Simulation summary

compound, symmetry, method, atomic volume [Å^3/atom]
Sn₄GeS₄Se₆, P3m1, PET-OMat-S+D3(BJ) (machine-learned potential), 23.7